{"compound": "polar orthorhombic HfO2", "space_group": "#29", "system": "silicon at an interstitial site, in the lowest form on its migration path", "method": "GGA-PBEsol", "remark": "a rival form or path lies close; not checked against measurements", "algebraically smallest eigenvalue of Pij, the elastic dipole tensor, in the 0 charge state (positive if the crystal expands) [eV]": 5.9, "intermediate eigenvalue of the elastic dipole tensor in charge state 0 (positive for lattice expansion) [eV]": 19.2, "largest principal value of the elastic dipole tensor in charge state 0 (positive for lattice expansion) [eV]": 26.9}
{"compound": "β-SiC", "system": "hydrogen at an interstitial site, in its lowest form at each charge", "method": "HSE", "remark": "not checked against measurements", "lowest principal elastic dipole moment at charge +1 and EF = Ev (positive sign: defect expands the lattice) [eV]": -1.3, "middle eigenvalue of the elastic dipole tensor, charge state +1, EF at the valence band maximum (positive for lattice expansion) [eV]": 4.1, "maximum eigenvalue of the elastic dipole tensor Pij for q = +1 and EF = E_VBM (positive = expansive) [eV]": 5.1}
{"compound": "θ-Al2O3", "space_group": "C2/m", "system": "vacancy of Al next to interstitial H, in its lowest form at each charge", "method": "DD-r2SCAN", "remark": "the supercell may bias an open shell's anisotropy; not checked against measurements", "lowest principal elastic dipole moment at charge -1 and EF = Ev (positive sign: defect expands the lattice) [eV]": -13.8, "middle eigenvalue of the elastic dipole tensor, charge state -1, EF at the valence band maximum (positive for lattice expansion) [eV]": -4.4, "maximum eigenvalue of the elastic dipole tensor Pij for q = -1 and EF = E_VBM (positive = expansive) [eV]": 7.7}